Formula	Symmetry	System	Functional	Exfoliation energy from HSE06 with the Tkatchenko–Scheffler correction [meV Å⁻²]
KAg	R3̄m	scheme: MBD-FI, parts: layers	HSE06+TS	66.7
In₂SiS₃	P1̄	scheme: MBD-FI, parts: layers	HSE06+TS (on r2SCAN+rVV10's structures)	26.0
InSbSe	Pm	scheme: MBD-FI, parts: layers	HSE06+TS (on r2SCAN+rVV10's structures)	17.1
MgRh2Te4	C2/m	scheme: MBD-FI, parts: layers	HSE06+TS (on r2SCAN's structures, with its gain from restacking)	32.8
SbPO₄	P2₁/m	scheme: MBD-FI, parts: layers	HSE06+TS (on r2SCAN+rVV10's structures)	27.1
1T-CrTe₂	P3̄m1	scheme: MBD-FI, parts: layers	HSE06+TS (on r2SCAN+rVV10's structures)	29.3
2H-NbSe₂	P6₃/mmc	scheme: MBD-FI, parts: layers	HSE06+TS (on r2SCAN+rVV10's structures)	32.36
Bi₂Sn₃Se₆	R3̄m	scheme: MBD-FI, parts: layers	HSE06+TS (on r2SCAN+rVV10's structures)	16.1
Bi2Sn2Te5	P-3m1	scheme: MBD-FI, parts: layers	HSE06+TS (on r2SCAN+rVV10's structures)	15.7
Mg₂Ga₂Te₂S₃	P3̄m1	scheme: MBD-FI, parts: layers	HSE06+TS (on r2SCAN+rVV10's structures)	20.2
CrSnSe₃	R3̄	scheme: MBD-FI, parts: layers	HSE06+TS (on r2SCAN+rVV10's structures)	24.0
HfSe3	P21/m	scheme: MBD-FI, parts: layers	HSE06+TS (on r2SCAN+rVV10's structures)	24.7
Mg(IO₃)₂	P3	scheme: MBD-FI, parts: layers	HSE06+TS (on r2SCAN+rVV10's structures)	62.1
TaBSe	R3̄m	scheme: MBD-FI, parts: layers	HSE06+TS (on r2SCAN+D4's structures)	42.8
ZrP₂O₆F₂	P3̄m1	scheme: MBD-FI, parts: layers	HSE06+TS (on r2SCAN+D4's structures)	18.7
PbCN₂	Pnma	scheme: MBD-FI, parts: layers	HSE06+TS (on r2SCAN+rVV10's structures)	22.1
Sb₂Si₃O₉	P6₃/m	scheme: MBD-FI, parts: layers	HSE06+TS (on r2SCAN+D4's structures)	40.1
AgNb₂S₄	P3m1	scheme: MBD-FI, parts: layers	HSE06+TS (on r2SCAN+rVV10's structures, with its gain from restacking)	43.8
Sn₃As₂Te₂S₄	R3̄m	scheme: MBD-FI, parts: layers	HSE06+TS (on r2SCAN+rVV10's structures)	16.3
Y₂SnI₂	R3̄m	scheme: MBD-FI, parts: layers	HSE06+TS (on r2SCAN+rVV10's structures)	19.8
Hg₂SiO₄	Fddd	scheme: MBD-FI, parts: layers	HSE06+TS (on r2SCAN+D4's structures)	44.8
1T-HfS2	P-3m1	scheme: MBD-FI, parts: layers	HSE06+TS (on r2SCAN+D4's structures)	27.0
MoAs₂O₇	P2₁/c	scheme: MBD-FI, parts: layers	HSE06+TS (on r2SCAN+D4's structures)	21.3
Mg₂Ga₂Se₃S₂	P3̄m1	scheme: MBD-FI, parts: layers	HSE06+TS (on r2SCAN+rVV10's structures)	20.5